DFT results

crystal, space group, system, theory, remark, result, lab value
Ta2Fe3Ga, P63/mmc, "Hg substituting for Ga, 1 in 6", PBEsol+DMFT, -, largest screened d-shell local moment in the paramagnetic phase 1.102 Bohr magnetons; max. d-shell μ_inst 2.046 Bohr magnetons, -
In5KS8, C2/m, "neutral point defect In_i, supercell of 28 atoms", MS1, -, theoretical maximum bandgap in the neighbourhood of the Fermi energy 1.349 eV; theoretical electronic gap between occupied and empty levels 0.000 eV, -
BaPd2S4, P21/m, "Te substituting for S (next to 1 S), 1 in 32", DFT-HSE06, -, theoretical maximum bandgap in the neighbourhood of the Fermi energy 1.744 eV; theoretical electronic gap between occupied and empty levels 1.744 eV, -
Zr4TiZn, P4/mmm, "(110) surface, 8.7 Å film", DFT-PBEsol, -, surface energy γ 1.67 J m⁻², -
Zn4SSe2Te, Amm2, -, PET-OMAD-S (machine-learned potential), -, ΔEf -0.61 eV/atom, -
WNb2Si2, P4/mbm, -, r2SCAN+SOC, -, ΔEf -0.52 eV/atom, -
c-boron nitride, -, "point defect Sb_B, site fraction 1/27", DFT-r2SCAN, -, a-axis length 3.684 Å; mean dopant-site bond length (CN = 4) 1.968 Å; lattice volume change on a per-atom basis 6.298 %, -
RuGeSi, P4/nmm, "(001) slab, 16.1 Å slab", DFT-HSE06, -, theoretical energy band gap 0.00 eV, -
Na3LiS4, C222, -, DFT-PBEsol, -, "highest Γ-point phonon frequency of the simulation cell 486.4 cm-1; E_mix (ref. LiS and NaS, both I4/mmm) 13.09 meV atom⁻¹", -
PdCa6Sb2, P-62m, -, rMS-RPBEl, -, ΔEf -0.70 eV/atom, -
In6KCs3, I-4m2, -, DFT-PBEsol, doubtful: the cell and its end members may not have kept one structure, "E_mix (ref. Cs2In3 and K2In3, both I4/mmm) 4.540 meV atom⁻¹", -
SnRuLa, -, "(001)-oriented film, roughly 10 angstroms thick, using the ordered phase's crystallographic axes, outermost lanthanum atoms replaced by cerium", DFT-PBEsol, -, electronic DOS in a window of about ±0.2 eV centered on the Fermi energy 1.128 states/eV per atom, -
Ru2Si, C2/m, "(001) surface, 10.8 Å film", DFT-r2SCAN, -, mean nearest-neighbour distance 2.373 Å; distance between the top and bottom atomic planes of the slab 8.991 Å; minimum atomic pair distance r_min 2.291 Å, -
Ag, Fm-3m, "(311) surface, 12.2 Å film", DFT (LDA), -, theoretical energy band gap 0.00 eV, "bulk Ag (Fm-3m): band gap = 0 eV (a metal, no gap)"
Zr5Sb3S, P-31m, "neutral point defect v_Zr (17-fold site), 54-atom supercell, referenced to the pure elements", vdW-DF-C09, doubtful: it includes the strain energy of another functional's geometry, formation energy 1.82 eV, -
Bi2S3O12, C2/c, "point defect As_O (site 1 of 6), site fraction 1/24", HISS, doubtful, theoretical maximum bandgap in the neighbourhood of the Fermi energy 2.873 eV, -